{"formula": "near-interfacial O_i defect in an a-Al2O3/a-In3GaZn2O8 stack", "case": "z = 1.3 Å into a-Al2O3 (z = 0 at interface 1), nearest bonded atoms 2 O at q = +2 and 3 Al at q = -2", "xc": "TASK", "remark": "one site in one model; includes a wider rearrangement of the stack; the defect moves or rebonds away from this site; not converged with the cell's size; its depth differs with its charge; the same calculation in HSE06 missed its lab check", "effective correlation energy U (charge 0) [eV]": 0.31, "effective correlation energy U (charge -1) [eV]": -0.09}
{"formula": "vacancy of Sn beside an adatom of H in free-standing monolayer 1T-SnS2", "xc": "r2SCAN+rVV10", "remark": "a lower bound, as the guest's own compounds aren't counted; not checked against measurements", "formation energy when neutral (Sn-rich, with H from H2 gas) [eV]": 3.88, "formation energy when neutral (S-rich, with H from H2 gas) [eV]": 2.50}
{"formula": "aqueous cleavage of the Si-O bond of the silicon oxynitride cluster model Si(NH2)(OH)2-OSiH3 by OH⁻ with N(CH3)4⁺", "case": "3 more waters included explicitly, 1 mol dm⁻³ etchant with its components already associated, proceeds associatively", "xc": "PBE0-D3(BJ)/SMD//B3LYP-D4", "remark": "this method missed its lab check; the change with temperature is unreliable", "log10 of the Eyring rate per bond in s⁻¹ (80 °C, 1 mol/L of preassociated etchant)": 4.0}
{"formula": "atomistic model 4 of SiO2 on the basal planes of 4H-SiC", "case": "C atom (bonded to 1 O at 1.40 Å and 3 C at 1.63 to 1.67 Å; bonded to the added O; 0.9 Å into the 4H-SiC from the interface at the Si face (0001) of 4H-SiC) at a regular C-C bond with added O (charge 0; 0.5 Å into the 4H-SiC from the interface at the Si face (0001) of 4H-SiC) in a stack", "xc": "r2SCAN ΔSCF on HSE06 geometries", "remark": "atoms' shifts narrowly missed their lab check; one small model of the interface; a bond of the stack has broken; the named bond stays whole, and another breaks", "core-level C 1s binding-energy shift (relative to the mean line inside the 4H-SiC without the defect) [eV]": 4.24}
{"formula": "c-In2O3", "case": "W_In–O_i center, charge +1, C1 symmetry, local vibrational mode: the 3rd highest of 5, mostly of atoms other than the defect's O", "xc": "DFT (r2SCAN)", "remark": "its lab check passed, but had no case like this", "isotope shift of the harmonic wavenumber (¹⁸O in place of ¹⁶O at the defect's O) [cm-1]": -1.8}
{"formula": "TaN", "sg": "P-6m2", "case": "P_i, ground-state configuration, P substitutes on the N sublattice and kicks the N atom out, 1 N + 6 Ta nearest neighbours, N atoms displaced from ideal positions", "xc": "DFT (r2SCAN)", "vibrational energy ħω of P in the fixed host (lowest of three modes) [meV]": 57, "vibrational energy ħω of P in the fixed host (middle of three modes) [meV]": 60, "vibrational energy ħω of P in the fixed host (highest of three modes) [meV]": 68}
{"formula": "amorphous In-Ga-Zn oxide (In:Ga:Zn = 10:1:1)", "case": "In atom (bonded to 6 O at 2.10 to 2.50 Å), defect-free, quenched sample 5", "xc": "DFT (r2SCAN)", "remark": "such values missed their lab check, which had only other elements; a learned potential made the glass", "quadrupole coupling C_Q of ¹¹⁵In [MHz]": -219, "field-gradient asymmetry η": 0.83}
{"formula": "(101)-oriented alpha-cristobalite SiO2 with 4.9 Q3 Si-OH surface sites per nm²", "case": "band of the antisymmetric Ru-C stretch of CH bonded to two C and Ru (mixed with the skeletal bend at CH bonded to two C and Ru; one mode per cell) at the reacting site before the step O-Ru(C5H5)* + H2O → O-Ru(OH)* + CpH (earlier: RuCp2 binds at O-H and loses Cp as CpH), 1.6 nm² per periodic cell", "xc": "DFT-PBEsol", "mean length of the stretching bonds [Å]": 2.079}
{"formula": "amorphous Ga-Zn oxide (Ga:Zn = 2:1)", "case": "O atom (bonded to 2 Ga and 2 Zn at 1.88 to 2.13 Å) (the higher in coupling of 2 such), defect-free, quenched sample 3", "xc": "DFT (r2SCAN)", "remark": "such values missed their lab check; a learned potential made the glass", "quadrupole coupling C_Q of ¹⁷O [MHz]": 2.91, "field-gradient asymmetry η": 0.57}
{"formula": "Zn diffusion along the Σ17 (410)[001] symmetric tilt grain boundary in fcc Cu", "xc": "DFT (r2SCAN)", "remark": "this method missed its lab check", "activation energy including any defect formation (along [001]) [eV]": 0.66, "activation energy including any defect formation (along [1-40]) [eV]": 1.29}
{"formula": "F on N's site in a stack of amorphous HfO2 between TiN(001) electrodes", "case": "interface 1, electrode-side interfacial plane, coordination 5 Ti, 8.6×10^13 cm^-2", "xc": "LAK", "remark": "one site in one model; not checked against measurements", "formation energy at the electrode's Fermi level (against F2 molecules and N2 molecules) [eV]": -1.88}
{"formula": "bare m-WO3(001)", "case": "band of the W-O stretch of O bonded to Hf and W (one mode per cell) at the reacting site after the step HfCl4 → HfCl3* + Cl*, 1.1 nm² per periodic cell", "xc": "rev-vdW-DF2", "remark": "the product may have lower forms", "mean length of the stretching bonds [Å]": 1.819}
{"formula": "a-In–Ga–Zn–O with cation ratio In:Ga:Zn = 1:2:1", "case": "O atom (bonded to 3 Ga and 1 Zn; 3.04 Å from the defect) at interstitial H (charge +1; as a hydroxyl; nearest metals Ga at 2.4 Å, Ga at 2.4 Å, Zn at 2.6 Å, Zn at 2.7 Å and In at 2.8 Å)", "xc": "DFT (r2SCAN)", "remark": "not checked against measurements; a learned potential made the glass; without the cell's charged background, about 0.2 eV higher per unit of positive charge; with the core hole its sign may differ", "initial-state O 1s binding-energy shift (relative to its element's mean in the defect-free film) [eV]": 0.74, "initial-state O 1s binding-energy shift (relative to the same atom without the defect) [eV]": 0.15}
{"formula": "solid C8H20O2Si (SMILES CC(C)(C)[Si](O)(O)C(C)(C)C)", "case": "8 formula units per primitive cell of the C2/c molecular crystal", "xc": "r2SCAN+rVV10//rev-vdW-DF2", "remark": "the same calculation in rev-vdW-DF2 missed its lab check on differences between like compounds", "static sublimation energy (no vibrations) [kJ/mol]": 118.9, "sublimation enthalpy at 298 K (estimated as the static energy minus 2RT) [kJ/mol]": 114.0}
{"formula": "monoclinic HfO2", "sg": "P21/c", "case": "Ti on Hf's site next to interstitial N, net spin 0 μB at charge +1 and 1 μB at charge 0, in a metastable form at charge +1", "xc": "HISS", "remark": "one charge is never the lowest (negative U); this method missed its lab check", "transition level above valence band (+1/0) [eV]": 2.14, "transition level below conduction band (+1/0) [eV]": 4.44}
{"formula": "gallium vacancy near the heterointerface of pseudomorphic Al0.5Ga0.5N grown on GaN(0001)", "case": "6.2 Å deep in GaN from interface 1, the Ga-polar (0001) face of GaN in contact with Al0.5Ga0.5N, 4-fold N coordinated", "xc": "hybrid DFT (HSE06)", "remark": "one site in one model; the defect moves or rebonds away from this site; this method missed its lab check", "vertical level above valence band of GaN (charge +4 to +3) [eV]": 1.23, "relaxation energy after the vertical transition (charge +4 to +3) [eV]": 1.06, "vertical level above valence band of GaN (charge +3 to +4) [eV]": -0.64, "relaxation energy after the vertical transition (charge +3 to +4) [eV]": 0.82, "mass-weighted displacement ΔQ between the charge states (+4/+3) [amu^½ Å]": 2.0}
{"formula": "gas-phase reaction [GaMe2(OAc)]2 → 2 GaMe2(OAc)", "xc": "a collision-limit estimate on ωB97M-V//PBE0-D3(BJ)", "remark": "not checked against measurements", "log10 of an upper bound on the high-pressure rate constant in s⁻¹ (200 °C)": 10.1, "log10 of an upper bound on the high-pressure rate constant in s⁻¹ (300 °C)": 11.7, "log10 of an upper bound on the high-pressure rate constant in s⁻¹ (400 °C)": 12.7}
{"formula": "rutile GeO2", "sg": "P42/mnm", "case": "Cl_O–v_O center, in the lowest-lying minimum on its diffusion path", "xc": "DD-r2SCAN", "remark": "not checked against measurements", "relaxation volume (charge +1, Fermi level at the valence band top) [Å³]": 6.0, "relaxation volume (charge +1, Fermi level at the conduction band bottom) [Å³]": 14.4}
{"formula": "cubic Y2O3", "case": "Al_Y–Ca_Y center, charge 0, spin 1/2, on the Y site with 6 O at a mean 2.28 Å and the Y site with 6 O at a mean 2.28 Å, about C1 symmetry, nucleus: O with 2 Y at 2.22 to 2.28 Å and 1 Ca at 2.37 Å, with the most spin", "xc": "hybrid DFT (HSE06)", "remark": "a lower, rearranged state exists", "principal ¹⁷O hyperfine value (smallest in size) [MHz]": 79.6, "principal ¹⁷O hyperfine value (middle in size) [MHz]": 81.1, "principal ¹⁷O hyperfine value (largest in size) [MHz]": -285, "core-polarization part of the isotropic ¹⁷O hyperfine coupling [MHz]": 104}
{"formula": "Ru(hfac)2(CO)2 adsorbed on Ru(0001) precovered with 5.0 H per nm²", "case": "1.59 nm² cell, hfac: hexafluoroacetylacetonate", "xc": "rev-vdW-DF2", "remark": "this method missed its lab check on clean surfaces; the search may have missed a lower arrangement of the layer", "adsorption energy (negative if bound) [eV]": -3.08, "change in adsorption energy from the clean surface (positive if weaker) [eV]": 0.26}
{"formula": "free-standing (101) slab of nonpolar orthorhombic (Pbcn) ZrO2 with 5 cation layers", "case": "indices in the a, b, c = 5.0, 5.6, 5.2 Å setting, adsorbate-free", "xc": "one-shot HSE06 on r2SCAN+rVV10 orbitals and geometries", "remark": "not checked against measurements; the Pbcn crystal isn't quite a minimum; it may have no barrier to the lower form; only metastable; the k-mesh can miss a band edge", "ionisation energy (face with the higher vacuum level) [eV]": 6.95, "electron affinity (face with the higher vacuum level) [eV]": 2.17}
{"formula": "aqueous cleavage of the Si-B bond of SiH2(OH)-BH3⁻ (a cluster model of boron-doped silicon) by HF2⁻ with NH4⁺", "case": "with 3 extra waters treated explicitly, 1 mol L⁻¹ preassembled etchant, direct pathway involving no adduct", "xc": "ωB97M-V/C-PCM//B3LYP-D4", "remark": "this method missed its lab check; no saddle was found, so a constrained structure stands in for it", "Gibbs energy of the second transition state relative to the separated reactants (Si-F forms and Si-B breaks, 25 °C) [kJ/mol]": 51.5}
{"formula": "a bilayer of GaSe-type GaInS2 (S-In-Ga-S from the bottom) on GaSe-type GaInS2 (S-Ga-In-S from the bottom) sliding from AbbA BaaB to AbbA CbbC stacking", "case": "sites lettered from the bottom, anions in capitals", "xc": "rev-vdW-DF2", "remark": "not checked against measurements", "lattice constant (fixed at the lone layer's) [Å]": 3.734, "peak interlayer shear stress (out of AbbA BaaB stacking) [MPa]": 278}
{"formula": "Pt(111)/w-Al0.67Sc0.33N(0001)/Pt(111) capacitor in short circuit", "case": "8 cation planes thick, ordered alloy with zigzag chains of the rarer cation, fcc Pt strained to fit the film, abrupt single-domain model, with Mo in place of the metal of the electrode's first plane at its top interface", "xc": "spin-polarized r2SCAN+rVV10 on geometries relaxed without spin", "remark": "not checked against measurements; an electrode reconstructed", "energy difference between the polarities (polarized up minus down) [J/m²]": 2.32}
{"formula": "interstitial O defect in the near-interface region of an Al2O3/4H-SiC(0001) stack", "case": "0.4 Å into a-Al2O3 from interface 2 (C-face 4H-SiC(000-1)/Al2O3), coordinated by 1 Al and 1 C in charge state +1, by 1 Al and 1 C in charge state 0", "xc": "HISS", "remark": "one site in one model; shallow levels aren't counted", "stable charge with the Fermi level at the VBM of 4H-SiC [e]": 1, "stable charge with the Fermi level at the CBM of 4H-SiC [e]": 0.00}
{"formula": "Ge3N4", "sg": "P63/m", "case": "β-Si3N4 structure, (01-10)[0001] shear, other stress components relaxed", "xc": "DFT (r2SCAN)", "true shear stress (at 1.4% shear strain) [GPa]": 0.97, "true shear stress (at 3.5% shear strain) [GPa]": 2.48, "true shear stress (at 7% shear strain) [GPa]": 4.87, "true shear stress (at 10.5% shear strain) [GPa]": 7.18, "true shear stress (at 14% shear strain) [GPa]": 9.31, "true shear stress (at 17.5% shear strain) [GPa]": 11.3}
{"formula": "the reaction SiH3CH3* → CH3* + SiH3* on Co/Si-terminated CoSi2(110)", "xc": "harmonic transition-state theory on optB88-vdW//rev-vdW-DF2", "remark": "the same calculation in rev-vdW-DF2 missed its lab check on barriers; it probably has a faster way to split; only an estimate, as no saddle converged", "log10 of the forward rate constant in s⁻¹ (200 °C)": 3.4, "log10 of the forward rate constant in s⁻¹ (300 °C)": 4.7, "log10 of the forward rate constant in s⁻¹ (400 °C)": 5.5, "log10 of the backward rate constant in s⁻¹ (300 °C, per site at unit coverages)": 0.8, "log10 of the reaction probability per collision from the gas (300 °C)": -7.0}
{"formula": "low-density a-InGaZnO4 (ρ = 4.75 g/cm³)", "case": "O atom (neighbours Ga at 1.82 Å (which has 4 O), Zn at 1.86 Å (3 O), Zn at 1.88 Å (3 O); 3.32 Å from the defect) at an O vacancy (charge 0; the missing O was bonded to 1 In, 1 Ga and 1 Zn; nearest metals In at 1.7 Å, Ga at 1.7 Å, Zn at 2.4 Å, Ga at 3.0 Å and Zn at 3.7 Å), broadened by 1 eV, energy scale aligned to the experimental peak of ZnO", "xc": "LAK with a full core hole on r2SCAN geometries", "remark": "not checked against measurements; a learned potential made the glass", "peak cross-section of the O K-edge absorption (1st of 2 peaks) [Mb]": 1.04, "peak cross-section of the O K-edge absorption (2nd of 2 peaks) [Mb]": 0.41}
{"formula": "SiO2 on Si(111)", "case": "Si atom (bonded to 4 O at 1.59 to 1.75 Å; 2.3 Å from the defect's centre; 1.8 Å into the amorphous SiO2 from the interface) at interstitial H (charge +1; 1.4 Å into the amorphous SiO2 from the interface) in a stack", "xc": "r2SCAN ΔSCF on HSE06 geometries", "remark": "atoms' shifts narrowly missed their lab check; one small model of the interface; the frozen core made Si's shifts 12% too large in test molecules; includes this model's interface dipole", "core-level Si 2p binding-energy shift (relative to the mean line inside the Si without the defect) [eV]": 4.83}
{"formula": "am-Ga2O3", "case": "O atom (bonded to 3 Ga; 1.53 Å from the defect) at interstitial H (charge -1; as a hydroxyl; nearest metals Ga at 2.4 Å, Ga at 2.4 Å, Ga at 2.6 Å, Ga at 2.6 Å and Ga at 2.6 Å)", "xc": "DFT (r2SCAN)", "remark": "such values missed their lab check; a learned potential made the glass; metals trap two of the electrons; includes a lasting rearrangement of the glass", "quadrupole coupling C_Q of ¹⁷O [MHz]": 3.88, "field-gradient asymmetry η": 0.39}
{"formula": "atomically adsorbed hydrogen on the Si termination of tetragonal WSi2(112) after preadsorption of 7.2 Si atoms per nm²", "case": "slab cell with a surface area of 1.24 nm²", "xc": "rev-vdW-DF2", "remark": "this method missed its lab check on clean surfaces; the surface itself rearranges; an adsorbed state may be short-lived", "formation energy (against H2(g)) [eV]": -0.40, "change in adsorption energy from the clean surface (positive if weaker) [eV]": 0.17}
{"formula": "the aqueous cleavage of the Si-N bond of Si(NH2)(OH)2-N(SiH3)2 (a cluster model of silicon nitride) by H2PO4⁻", "case": "3 further explicit waters, etchant at 1 mol/L, associative path", "xc": "ωB97M-V/C-PCM//B3LYP-D4", "remark": "this method missed its lab check", "Gibbs energy of the product complex relative to the separated reactants (25 °C) [kJ/mol]": -13.5}